LiNbSiO5 (space group P21/c) by r2SCAN -> density 3.58 g/cc, E_hull (compound itself excluded from the hull) -1 meV/atom, cohesive energy per atom 6.24 eV atom⁻¹